r²SCAN predicts that an O atom (bonded to 2 In and 1 Zn; 3.21 Å from the defect) at an O vacancy (charge 0; the missing O was bonded to 4 Zn; nearest metals Zn at 1.5 Å, Zn at 1.6 Å, Zn at 1.7 Å, Zn at 2.9 Å and Zn at 3.2 Å) in amorphous In-Ga-Zn-O (In:Ga:Zn = 5:1:6) (remark: such values missed their lab check; a learned potential made the glass) has a C_Q(¹⁷O) of 4.37 MHz and an electric-field-gradient (EFG) asymmetry η of 0.62.
LAK on r2SCAN geometries predicts that an O atom (bonded to 4 In; 2.72 Å from the defect) at interstitial H (charge -1; as H on metal; nearest metals In at 2.1 Å, In at 2.2 Å, In at 2.4 Å, In at 2.5 Å and In at 3.2 Å) in In₂O₃ with an amorphous structure (remark: such values missed their lab check; a learned potential made the glass; usually not the lowest form at this charge; includes a lasting rearrangement of the glass) has a C_Q(¹⁷O) of 1.81 MHz.
LAK on r2SCAN geometries gives an O atom (bonded to 2 In and 1 Ga; 2.75 Å from the defect) at an O vacancy with one H 2.3 Å away (charge -1; as H on metal; the missing O was bonded to 1 In, 1 Ga and 1 Zn; the metals nearest to the vacant site are Ga at 1.6 Å, In at 1.8 Å, Zn at 2.6 Å, Zn at 2.9 Å and Ga at 3.4 Å) in amorphous In-Ga-Zn oxide (In:Ga:Zn = 2:1:1) (remark: such values missed their lab check; a learned potential made the glass; metals trap two of the electrons, and in HSE06 such forms are almost never as stable as charge +1) a C_Q(¹⁷O) of 5.06 MHz.
LAK on r2SCAN geometries predicts that an O atom (bonded to 1 In, 1 Ga and 2 Zn; 2.44 Å from the defect) at interstitial H (charge -1; as H on metal; nearest metals Ga at 1.7 Å, Zn at 2.2 Å, In at 2.2 Å, Zn at 2.8 Å and In at 3.1 Å) in amorphous In-Ga-Zn-O (In:Ga:Zn = 1:1:2) (remark: such values missed their lab check; a learned potential made the glass; usually not the lowest form at this charge) has a C_Q(¹⁷O) of -1.77 MHz.
LAK on r2SCAN geometries predicts that an O atom (bonded to 1 In and 2 Ga; 2.54 Å from the defect) at an O vacancy (charge 0; the missing O was bonded to 3 In and 1 Ga; nearest metals In at 1.7 Å, In at 2.0 Å, In at 2.4 Å, Ga at 2.4 Å and Ga at 3.4 Å) in In-Ga-O in the amorphous phase (In:Ga at. ratio 1:1) (remark: such values missed their lab check; a learned potential made the glass) has a C_Q(¹⁷O) of 5.87 MHz.
LAK on r2SCAN geometries gives an O atom (bonded to 3 Ga; 2.52 Å from the defect) at an O vacancy (charge 0; the missing O was bonded to 3 Ga; nearest metals Ga at 1.6 Å, Ga at 1.8 Å, Ga at 2.1 Å, Ga at 3.1 Å and Ga at 3.3 Å) in amorphous Ga2O3 (remark: such values missed their lab check; a learned potential made the glass) a C_Q(¹⁷O) of 5.61 MHz.
r²SCAN predicts that an O atom (bonded to 3 In and 1 Zn; 2.72 Å from the defect) at interstitial H (charge -1; as H on metal; nearest metals In at 1.9 Å, In at 2.0 Å, Zn at 2.7 Å, In at 3.2 Å and In at 3.4 Å) in In-Zn-O in the amorphous phase (In:Zn at. ratio 5:1) (remark: such values missed their lab check; a learned potential made the glass; usually not the lowest form at this charge) has a C_Q(¹⁷O) of 1.76 MHz and an electric-field-gradient (EFG) asymmetry η of 0.42.
HSE06 on r2SCAN geometries gives an O atom (bonded to 3 In and 1 Ga at 2.04 to 2.35 Å) in amorphous In-Ga oxide (In:Ga = 2:1) (defect-free, quenched sample 4) (remark: such values missed their lab check; a learned potential made the glass) a C_Q(¹⁷O) of -1.84 MHz.
HSE06 on r2SCAN geometries gives an O atom (bonded to 2 In and 3 Zn at 1.95 to 2.64 Å) in In-Zn-O in the amorphous phase (In:Zn at. ratio 2:1) (pristine, quenched model 4) (remark: such values missed their lab check; a learned potential made the glass) a C_Q(¹⁷O) of 1.90 MHz.
r²SCAN gives an O atom (bonded to 1 In and 3 Zn; 3.02 Å from the defect) at an O vacancy (charge 0; the missing O was bonded to 1 In and 2 Zn; nearest metals Zn at 1.4 Å, Zn at 1.7 Å, In at 1.9 Å, Zn at 3.4 Å and Zn at 3.5 Å) in In-Zn-O in the amorphous phase (In:Zn at. ratio 1:1) (remark: such values missed their lab check; a learned potential made the glass) a C_Q(¹⁷O) of -2.23 MHz and an electric-field-gradient (EFG) asymmetry η of 0.70.
HSE06 on r2SCAN geometries predicts that an O atom (bonded to 1 Ga and 2 Zn; 3.42 Å from the defect) at an O vacancy holding one H (charge +1; as H on metal; the missing O was bonded to 1 Ga and 3 Zn; nearest metals Ga at 1.9 Å, Zn at 2.1 Å, Zn at 2.7 Å, Ga at 2.8 Å and Zn at 3.1 Å) in Ga-Zn-O in the amorphous phase (Ga:Zn at. ratio 1:1) (remark: such values missed their lab check; a learned potential made the glass) has a C_Q(¹⁷O) of 5.01 MHz.
LAK on r2SCAN geometries gives an O atom (bonded to 3 Ga; 3.32 Å from the defect) at interstitial H (charge -1; as H on metal; nearest metals Ga at 1.5 Å, Ga at 3.3 Å, Zn at 3.3 Å, Ga at 3.3 Å and Ga at 3.4 Å) in amorphous Ga-Zn oxide (Ga:Zn = 2:1) (remark: such values missed their lab check; a learned potential made the glass; usually not the lowest form at this charge; includes a lasting rearrangement of the glass) a C_Q(¹⁷O) of 4.71 MHz.
LAK on r2SCAN geometries predicts that an O atom (bonded to 1 In, 1 Ga and 1 Zn; 3.55 Å from the defect) at interstitial H (charge -1; as a hydroxyl; nearest metals Ga at 2.3 Å, Ga at 2.6 Å, Zn at 2.6 Å, Ga at 2.7 Å and In at 2.9 Å) in amorphous In-Ga-Zn-O (In:Ga:Zn = 3:2:1) (remark: such values missed their lab check; a learned potential made the glass; it may ionize in a larger cell; metals trap two of the electrons, and in HSE06 such forms are almost never as stable as charge +1) has a C_Q(¹⁷O) of 5.71 MHz.
HSE06 on r2SCAN geometries gives an O atom (bonded to 5 Zn; 2.80 Å from the defect) at an O vacancy with one H 2.9 Å away (charge -1; as H on metal; the missing O was bonded to 4 Zn; the metals nearest to the vacant site are Zn at 1.5 Å, Zn at 1.6 Å, Zn at 1.8 Å, Zn at 2.3 Å and Zn at 3.2 Å) in In-Zn-O in the amorphous phase (In:Zn at. ratio 1:2) (remark: such values missed their lab check; a learned potential made the glass; it may ionize in a larger cell; metals trap two of the electrons, and in HSE06 such forms are almost never as stable as charge +1) a C_Q(¹⁷O) of -1.86 MHz.
LAK on r2SCAN geometries gives an O atom (bonded to 2 In and 1 Ga; 3.54 Å from the defect) at interstitial H (charge +1; as a hydroxyl; nearest metals In at 2.7 Å, In at 2.8 Å, In at 3.0 Å, Ga at 3.2 Å and Ga at 3.3 Å) in low-density a-InGaZnO₄ model with ρ = 5.53 g·cm⁻³ (remark: such values missed their lab check; a learned potential made the glass; includes a lasting rearrangement of the glass) a C_Q(¹⁷O) of 3.90 MHz.
LAK on r2SCAN geometries gives an O atom (bonded to 1 Ga and 3 Zn; 3.26 Å from the defect) at interstitial H (charge +1; as a hydroxyl; nearest metals Zn at 2.4 Å, Ga at 2.5 Å, Zn at 2.6 Å, Ga at 2.6 Å and Zn at 2.8 Å) in Ga-Zn-O in the amorphous phase (Ga:Zn at. ratio 1:5) (remark: such values missed their lab check; a learned potential made the glass) a C_Q(¹⁷O) of 2.44 MHz.
r²SCAN predicts that an O atom (bonded to 2 In and 1 Ga; 3.65 Å from the defect) at an O vacancy (charge 0; the missing O was bonded to 1 In and 2 Ga; nearest metals In at 1.6 Å, Ga at 1.8 Å, Ga at 2.1 Å, In at 2.9 Å and In at 3.6 Å) in amorphous In-Ga-Zn oxide (In:Ga:Zn = 2:3:1) (remark: such values missed their lab check; a learned potential made the glass) has a C_Q(¹⁷O) of 3.94 MHz and an electric-field-gradient (EFG) asymmetry η of 0.54.
r²SCAN predicts that an O atom (bonded to 1 Ga and 2 Zn; 2.96 Å from the defect) at an O vacancy (charge +2; the missing O was bonded to 1 In, 1 Ga and 2 Zn; nearest metals Ga at 2.2 Å, Zn at 2.2 Å, Zn at 2.3 Å, In at 2.5 Å and Zn at 2.9 Å) in amorphous In-Ga-Zn-O (In:Ga:Zn = 1:3:6) (remark: such values missed their lab check; a learned potential made the glass) has a C_Q(¹⁷O) of 5.29 MHz and an electric-field-gradient (EFG) asymmetry η of 0.47.
LAK on r2SCAN geometries gives an O atom (bonded to 3 Ga; 3.85 Å from the defect) at interstitial H (charge -1; as a hydroxyl; nearest metals Ga at 2.3 Å, Ga at 2.6 Å, Ga at 2.7 Å, Zn at 3.0 Å and Ga at 3.2 Å) in Ga-Zn-O in the amorphous phase (Ga:Zn at. ratio 5:1) (remark: such values missed their lab check; a learned potential made the glass; metals trap two of the electrons; includes a lasting rearrangement of the glass) a C_Q(¹⁷O) of 4.97 MHz.
HSE06 on r2SCAN geometries predicts that an O atom (bonded to 3 In and 1 Ga at 2.11 to 2.19 Å) in amorphous In-Ga oxide (In:Ga = 1:2) (defect-free, quenched sample 5) (remark: such values missed their lab check; a learned potential made the glass) has a C_Q(¹⁷O) of 2.68 MHz.
HSE06 on r2SCAN geometries predicts that an O atom (bonded to 3 Ga and 1 Zn; 3.68 Å from the defect) at interstitial H (charge +1; as a hydroxyl; nearest metals Ga at 2.5 Å, Ga at 2.6 Å, Ga at 2.6 Å, Ga at 3.1 Å and Ga at 3.2 Å) in amorphous In-Ga-Zn-O (In:Ga:Zn = 1:4:1) (remark: such values missed their lab check; a learned potential made the glass) has a C_Q(¹⁷O) of 3.74 MHz.
r²SCAN predicts that an O atom (bonded to 2 In and 2 Zn; 2.78 Å from the defect) at an O vacancy holding one H (charge +1; as H on metal; the missing O was bonded to 2 In and 1 Ga; nearest metals In at 2.1 Å, In at 2.3 Å, Ga at 2.7 Å, Zn at 3.0 Å and Ga at 3.2 Å) in amorphous In-Ga-Zn-O (In:Ga:Zn = 2:1:3) (remark: such values missed their lab check; a learned potential made the glass; includes a lasting rearrangement of the glass) has a C_Q(¹⁷O) of 3.29 MHz and an electric-field-gradient (EFG) asymmetry η of 0.40.
r²SCAN predicts that an O atom (bonded to 3 In and 1 Zn; 2.93 Å from the defect) at an O vacancy with one H 4.0 Å away (charge -1; as H on metal; the missing O was bonded to 2 In and 2 Zn; the metals nearest to the vacant site are In at 1.3 Å, In at 1.7 Å, In at 2.8 Å, Zn at 3.8 Å and Ga at 3.8 Å) in amorphous In-Ga-Zn-O (In:Ga:Zn = 3:1:2) (remark: such values missed their lab check; a learned potential made the glass; metals trap two of the electrons, and in HSE06 such forms are almost never as stable as charge +1) has a C_Q(¹⁷O) of 1.00 MHz and an electric-field-gradient (EFG) asymmetry η of 0.66.
LAK on r2SCAN geometries predicts that an O atom (bonded to 1 In, 1 Ga and 1 Zn; 2.77 Å from the defect) at interstitial H (charge -1; as a hydroxyl; nearest metals In at 2.7 Å, Zn at 2.7 Å, Zn at 2.7 Å, Ga at 2.9 Å and Zn at 3.0 Å) in amorphous In-Ga-Zn oxide (In:Ga:Zn = 2:1:2) (remark: such values missed their lab check; a learned potential made the glass; metals trap two of the electrons, and in HSE06 such forms are almost never as stable as charge +1; includes a lasting rearrangement of the glass) has a C_Q(¹⁷O) of 4.51 MHz.